Relaxed structures from a DFT study of N on O's site near the interface of amorphous HfO2 on amorphous InGa3Zn2O8

They can include metastable forms and reference structures, such as a clean host or a free molecule. Learned potentials proposed many of the starting structures, and made any amorphous part.

A periodic cell (Ga60Hf80In20NO319Zn40, net moment 1 μB), relaxed in HSE06:
520
Lattice="11 11 0 -11 11 0 0 0 25.96" pbc="T T T"
O -4.747 8.41 0.013
O 6.246 8.416 0.017
Ga 0.856 4.856 0.163
Ga 0.856 15.854 0.16
O 0.638 1.349 0.399
O 0.637 12.35 0.402
Ga -9.208 9.372 0.563
Ga 1.79 9.374 0.563
O 4.496 5.756 0.734
O -6.713 10.992 0.664
O 4.284 10.993 0.666
O 4.501 16.755 0.733
O -0.735 5.854 0.93
O 0.461 8.117 0.853
O -7.576 8.464 0.907
O 3.421 8.465 0.91
O -0.732 16.852 0.929
O 0.46 19.117 0.855
Zn -6.236 12.893 0.992
Zn 4.764 12.893 0.994
In -1.243 2.44 1.109
In -1.244 13.443 1.107
O -3.287 9.971 1.289
O 7.717 9.966 1.292
O 1.813 5.518 1.65
O 1.815 16.517 1.647
O -3.826 5.853 1.702
Zn -3.705 11.853 1.692
Zn 7.297 11.85 1.694
O -3.827 16.852 1.702
Zn -3.936 7.971 1.775
Zn 7.065 7.97 1.775
In -1.221 9.802 1.827
In 9.783 9.798 1.827
O -9.956 10.38 1.958
O 1.04 10.381 1.958
Ga -6.51 9.776 2.092
Ga 4.49 9.775 2.091
Ga -9.596 12.292 2.15
O -4.784 13.622 2.139
O 6.217 13.622 2.14
Zn -5.307 15.581 2.072
Zn 5.695 15.581 2.072
Ga 1.404 12.294 2.151
O -7.848 13.03 2.191
O 3.151 13.032 2.192
Ga 0.499 6.777 2.254
Ga 0.501 17.775 2.253
O 0.59 3.026 2.403
In 3.455 6.766 2.449
O -2.004 7.783 2.352
O 0.589 14.028 2.405
In 3.457 17.766 2.445
O -2.003 18.777 2.355
O -2.095 3.733 2.548
Ga -2.115 5.621 2.531
O -1.655 11.857 2.472
O 9.348 11.854 2.474
O -2.097 14.734 2.548
Ga -2.115 16.623 2.532
Zn 2.605 3.849 2.695
Zn 2.606 14.85 2.696
O -5.793 8.078 2.858
O 5.206 8.078 2.859
O 5.772 11.049 2.975
O -5.229 11.051 2.978
O 1.713 7.849 3.137
O 1.716 18.847 3.135
O 4.215 4.91 3.365
O 4.216 15.913 3.365
O -0.414 5.796 3.538
O -7.661 10.166 3.479
O 3.338 10.168 3.478
O -0.412 16.797 3.538
Zn -3.454 13.884 3.611
Zn 7.548 13.882 3.61
Ga -9.492 9.65 3.732
Ga 1.507 9.653 3.73
Zn -6.954 12.009 3.709
Zn 4.047 12.01 3.709
Ga 0.147 4.072 3.889
Ga 0.149 15.073 3.892
O -0.716 9.635 3.974
O -0.713 20.631 3.974
O -9.835 11.75 4.091
O 1.164 11.752 4.09
O -2.817 6.045 4.299
O -2.815 17.042 4.303
In -1.969 7.958 4.495
Ga -4.264 10.645 4.465
Ga 6.738 10.641 4.46
In -0.922 11.784 4.502
In 10.08 11.781 4.504
In -1.965 18.954 4.497
O 1.882 4.284 4.562
O 1.884 15.285 4.564
Ga -5.573 7.871 4.71
Ga 5.43 7.869 4.71
O -3.923 8.879 4.682
O 7.08 8.877 4.68
O 3.467 6.898 4.878
O -2.982 11.949 4.946
O 8.019 11.945 4.944
O 3.467 17.901 4.881
O -0.763 2.957 5.032
O -0.761 13.959 5.036
O -4.397 14.562 5.094
O 6.602 14.563 5.091
Ga 3.45 5.054 5.155
Ga 3.451 16.056 5.157
O -7.321 12.955 5.285
O 3.678 12.957 5.283
Ga -3.788 5.19 5.554
O 1.602 9.292 5.582
Ga -3.786 16.188 5.558
O 1.601 20.289 5.585
O -5.108 6.433 5.715
O 5.893 6.432 5.716
O -5.142 11.227 5.973
O 5.856 11.226 5.965
In -9.1 12.241 6.025
In 1.899 12.243 6.023
Ga 2.753 8.02 6.124
Ga 2.753 19.02 6.13
Zn -5.938 13.904 6.17
Zn 5.062 13.905 6.168
O -6.436 8.685 6.34
O 4.564 8.684 6.336
O -1.28 7.893 6.448
O -1.28 18.892 6.452
O -0.206 0.314 6.563
O -0.206 11.314 6.558
Zn 0.006 9.31 6.686
Zn 0.005 20.31 6.69
Ga -0.562 3.392 6.799
O 4.064 4.528 6.829
Ga -3.568 12.093 6.761
Ga 7.429 12.086 6.758
Ga -0.562 14.393 6.804
O 4.066 15.529 6.831
Ga -6.267 10.369 7.112
Ga 4.733 10.368 7.106
O 1.041 2.631 7.315
O -0.466 5.138 7.28
O -3.06 5.178 7.272
O 1.038 13.626 7.321
O -0.464 16.137 7.289
O -3.059 16.178 7.276
Zn -5.348 7.225 7.415
Zn 5.652 7.225 7.415
O -7.981 10.994 7.388
O 3.021 10.996 7.384
O -1.92 2.322 7.571
Ga -1.884 6.605 7.614
O -4.689 13.313 7.574
O -1.922 13.323 7.573
O 6.311 13.311 7.569
Ga -1.884 17.604 7.619
O 2.045 7.416 7.704
O 2.044 18.415 7.709
O -2.708 10.756 7.786
O 8.291 10.752 7.782
O -3.6 7.638 8.221
O 7.397 7.639 8.226
Ga -1.101 11.644 8.185
Ga 9.892 11.644 8.191
Zn 0.923 5.884 8.264
Zn 0.922 16.884 8.276
O -5.231 10.384 8.61
O 5.77 10.386 8.603
In -3.32 3.597 8.674
O 0.414 9.787 8.659
In -3.322 14.601 8.683
O 0.409 20.784 8.664
Ga 4.201 4.663 8.764
Ga -3.557 9.403 8.847
Ga 4.205 15.662 8.767
O -6.459 6.65 8.89
O 4.539 6.652 8.888
Ga 7.439 9.404 8.851
Ga -8.805 10.328 8.901
Ga 2.2 10.331 8.899
Zn 1.769 2.648 9.02
Zn 1.777 13.648 9.023
O -0.805 6.881 9.205
Zn -5.541 12.542 9.187
Zn 5.462 12.531 9.183
O -7.239 13.871 9.152
O 3.768 13.871 9.153
O -0.807 17.881 9.213
Ga 2.846 7.382 9.441
Ga 2.846 18.381 9.448
O 2.365 5.453 9.587
O -7.551 9.168 9.585
O 3.451 9.169 9.585
O -4.999 15.632 9.552
O 6.009 15.629 9.556
O 2.368 16.454 9.596
Ga -0.274 8.673 10.004
O -9.06 11.769 9.968
O 1.952 11.77 9.969
O -1.097 11.979 10.015
O 9.89 11.978 10.021
Ga -0.281 19.672 10.011
O -2.049 9.303 10.114
O 8.943 9.306 10.12
O -3.832 13.054 10.098
O 7.169 13.051 10.09
In -4.686 6.63 10.193
In 6.314 6.63 10.192
O -2.138 4.15 10.438
O -2.144 15.15 10.448
O -4.574 8.819 10.473
O 6.42 8.823 10.477
O 1.336 7.81 10.597
O 1.334 18.813 10.604
Ga -1.448 5.855 10.672
Ga -6.132 9.88 10.663
Ga 4.861 9.877 10.674
Ga -1.45 16.854 10.682
O 1.109 3.142 10.755
O -6.188 11.7 10.77
O 4.82 11.697 10.772
O 1.122 14.14 10.76
Ga -2.686 11.936 10.996
Ga 8.301 11.935 11.011
Zn -10.536 11.427 11.118
Zn 0.477 11.433 11.12
O -2.858 6.843 11.164
In -7.705 12.987 11.207
In 3.307 12.989 11.211
O -2.861 17.846 11.165
Ga 1.83 4.801 11.389
Ga 1.841 15.799 11.402
Zn -3.75 14.465 11.587
Zn 7.242 14.474 11.56
O 3.513 4.008 11.695
O -0.03 5.321 11.691
Ga -3.043 8.79 11.663
Ga 7.949 8.799 11.672
O 3.529 15.01 11.7
O -0.029 16.314 11.694
O 0.098 9.586 11.845
O -5.912 6.66 11.875
O 5.084 6.66 11.871
O 0.083 20.582 11.852
In -0.721 3.143 12.04
In -0.707 14.139 12.046
O -3.298 10.675 12.181
O 7.693 10.679 12.202
O -6.463 9.371 12.38
O 4.528 9.366 12.389
Ga 4.701 5.048 12.529
Ga 1.136 8.02 12.488
O -2.613 13.086 12.49
O 8.361 13.097 12.498
Ga 4.721 16.046 12.538
Ga 1.13 19.017 12.493
O -0.027 1.273 12.798
O 2.105 6.311 12.82
O -0.003 12.273 12.807
O 2.109 17.304 12.823
O -8.194 11.944 12.927
O 2.822 11.944 12.931
O -4.799 15.108 12.979
O 6.225 15.108 12.976
Zn 5.698 8.047 13.188
Zn -5.3 8.052 13.188
O 1.257 3.696 13.344
O 1.268 14.698 13.342
O -0.403 7.398 13.412
O -3.393 8.245 13.356
O 7.604 8.233 13.361
O -0.407 18.388 13.414
Zn -0.574 10.4 13.471
Zn 10.385 10.406 13.464
Zn -7.552 10.211 13.607
Zn 3.457 10.217 13.627
O -1.303 4.203 13.811
O -1.295 15.193 13.821
Hf 0.256 5.51 13.874
Hf 0.26 16.505 13.879
O 2.103 19.602 14.05
Hf 1.527 1.906 14.105
O 2.105 8.615 14.052
Hf -3.551 11.747 14.056
Hf 7.412 11.792 14.086
Hf 1.555 12.914 14.112
O 4.288 5.248 14.373
O 4.308 16.231 14.384
Zn -2.074 7.461 14.525
Zn -2.081 18.441 14.529
Hf 3.179 6.932 14.71
O -2.03 10.648 14.73
O 8.932 10.678 14.723
N -5.239 13.032 14.733
O 5.724 13.015 14.714
Hf 3.185 17.918 14.711
O -6.069 7.92 14.968
O 4.933 7.925 14.972
Hf 5.758 15.009 15.046
O -10.448 10.824 15.057
O 0.578 10.828 15.063
Hf -5.227 15.093 15.069
O -4.841 10.588 15.279
O 6.135 10.608 15.273
O -2.524 13.103 15.336
O 8.452 13.122 15.338
O 1.667 5.679 15.368
O 1.673 16.667 15.372
O -7.692 10.521 15.512
O 3.321 10.555 15.532
O -8.027 13.36 15.519
O 3.013 13.406 15.51
O -3.653 5.041 15.601
O -0.908 5.929 15.622
O -3.615 16.076 15.613
O -0.9 16.923 15.628
O 0.334 2.235 15.738
O 0.368 13.228 15.749
Hf -1.843 4.064 15.816
Hf -1.83 15.053 15.827
Hf -1.05 11.842 16.108
Hf 9.93 11.847 16.107
Hf -6.43 11.934 16.141
Hf 4.607 11.973 16.117
O -3.031 7.88 16.157
Hf -9.429 9.453 16.153
Hf 1.584 9.457 16.163
O -3.027 18.895 16.156
Hf -4.823 8.845 16.427
Hf 6.177 8.848 16.431
O 2.719 7.68 16.602
O 2.708 18.674 16.6
O 0.007 8.102 16.709
O 0.002 19.1 16.71
O 5.421 14.943 17.034
O -0.037 4.117 17.084
Hf 0.684 6.193 17.082
O -5.562 14.993 17.057
O -0.03 15.114 17.088
Hf 0.69 17.194 17.083
Hf 1.808 2.977 17.152
Hf 1.828 13.983 17.155
O -0.878 10.374 17.498
O 10.123 10.377 17.494
O -5.51 7.176 17.562
O 5.505 7.175 17.562
O -5.056 12.21 17.606
O 5.95 12.198 17.615
O -2.548 4.268 17.726
Hf -1.859 8.486 17.744
O -2.542 15.261 17.736
Hf -1.855 19.489 17.746
Hf -4.142 5.608 17.807
Hf -4.131 16.608 17.833
O -1.482 1.829 17.884
O -6.059 9.713 17.9
O -3.508 9.68 17.905
O 4.952 9.696 17.922
O 7.497 9.688 17.901
O -8.835 10.096 17.884
O 2.165 10.085 17.899
O -1.465 12.829 17.884
O -7.504 12.891 17.904
O 3.505 12.875 17.893
O 2.181 4.818 18.009
O 2.188 15.821 18.015
Hf -7.308 8.073 18.432
Hf 3.699 8.066 18.439
O 1.041 1.75 18.54
O 1.059 12.756 18.548
O -2.751 6.837 18.685
O -2.741 17.843 18.695
Hf -5.721 13.837 18.8
Hf 5.281 13.83 18.802
Hf -0.945 3.643 18.916
O -0.237 5.76 18.924
Hf -0.934 14.642 18.923
O -0.233 16.761 18.927
O 1.671 7.505 18.992
O 1.668 18.511 18.991
Hf -4.588 10.936 19.209
Hf 6.412 10.928 19.212
Hf -0.917 11.411 19.248
Hf 10.082 11.414 19.245
Hf -8.32 11.493 19.317
Hf 2.684 11.492 19.316
O 6.096 15.745 19.429
O -0.858 8.429 19.547
O -4.88 15.736 19.461
O -0.855 19.434 19.551
O 3.844 6.426 19.663
O 3.839 17.44 19.667
O -4.087 13.086 19.797
O 6.916 13.088 19.803
Hf 1.784 5.612 19.917
Hf 1.785 16.618 19.92
O -6.369 11.926 19.983
O 4.634 11.927 19.986
O -7.729 9.414 20.085
O 3.275 9.406 20.091
O -2.634 10.803 20.107
O 8.368 10.8 20.109
O -10.214 10.779 20.174
O 0.787 10.777 20.175
O 0.741 3.884 20.319
O -2.13 4.522 20.291
O 0.749 14.886 20.325
O -2.119 15.522 20.302
O -1.104 13.066 20.449
O -6.796 14.438 20.44
O 4.201 14.437 20.439
O -1.113 2.068 20.451
Hf -1.537 6.505 20.45
Hf 0.973 8.763 20.509
Hf -1.531 17.508 20.457
Hf 0.972 19.767 20.512
O 6.143 9.749 20.922
O -4.859 9.751 20.916
O -8.63 12.597 21.125
O 2.377 12.59 21.129
Hf 4.732 5.325 21.193
Hf 4.734 16.325 21.18
O 0.411 6.79 21.273
O -2.941 7.691 21.325
Hf -3.436 14.288 21.272
Hf 7.579 14.275 21.281
O 0.414 17.792 21.276
O -2.939 18.692 21.331
Hf 0.568 2.276 21.53
Hf 0.576 13.271 21.527
O 2.657 5.597 21.745
O 2.66 16.597 21.747
Hf -2.902 9.635 21.796
Hf 8.1 9.636 21.8
Hf -6.623 9.053 21.864
Hf 4.378 9.055 21.868
O -0.735 9.471 21.929
O -0.73 20.471 21.933
O -4.374 4.921 21.987
O -5.716 7.187 22.007
O 5.281 7.188 22.01
Hf -6.79 13.008 22.001
Hf 4.215 13.008 22.001
O -4.377 15.926 22.006
O 2.283 8.442 22.142
O 2.288 19.441 22.14
O -1.875 5.735 22.505
O -6.759 10.967 22.529
O 4.247 10.969 22.533
O -4.784 13.159 22.509
O 6.223 13.156 22.515
O -1.873 16.743 22.516
O -2.305 2.806 22.91
O -2.313 13.81 22.898
O -6.773 14.97 22.904
O 4.233 14.969 22.901
Hf -3.778 6.695 22.951
Hf -3.777 17.7 22.959
O 0.484 3.46 23.125
Hf 1.629 6.775 23.07
O 0.487 14.454 23.124
Hf 1.632 17.774 23.072
O 0.429 0.933 23.238
O 0.428 11.931 23.237
O -3.86 8.738 23.456
O 7.134 8.743 23.457
O -2.337 10.751 23.482
O 8.666 10.75 23.485
Hf -0.346 10.15 23.733
Hf -0.341 21.151 23.737
Hf -1.326 4.347 23.832
Hf -1.323 15.338 23.823
O 0.344 8.215 23.977
O -6.744 8.927 24.015
O 4.251 8.928 24.017
O -7.833 12.71 24.022
O 3.169 12.711 24.022
O 0.349 19.215 23.979
O 3.089 6.36 24.409
Hf -3.903 13.231 24.407
Hf 7.099 13.228 24.413
O 3.091 17.359 24.411
O 0.294 5.794 24.496
O -5.225 5.978 24.466
O 5.773 5.981 24.472
O 0.295 16.792 24.493
Hf -7.071 10.863 24.563
Hf 3.93 10.864 24.566
Hf 1.273 2.171 24.676
O -4.915 11.329 24.705
O 6.087 11.328 24.711
Hf 1.274 13.166 24.676
Hf 4.133 4.493 24.781
O -2.577 6.714 24.753
Hf 4.134 15.49 24.777
O -2.586 17.733 24.763
O -2.981 3.988 24.989
O -9.074 10.316 24.973
O 1.925 10.32 24.974
O -2.978 14.991 24.984
Hf -3.51 9.941 25.125
Hf 7.492 9.939 25.128
Hf -0.818 7.365 25.385
Hf -6.387 7.463 25.359
Hf 4.61 7.465 25.362
O -5.582 14.024 25.409
O 5.417 14.022 25.41
Hf -0.816 18.363 25.384
O -0.335 3.497 25.523
O 2.321 3.825 25.464
O -1.404 9.428 25.486
O -0.336 14.495 25.52
O 2.321 14.824 25.461
O -1.399 20.429 25.488
Zn -3.782 5.525 25.793
Zn -3.779 16.524 25.794
O -2.783 12.362 25.894
O 8.22 12.358 25.898
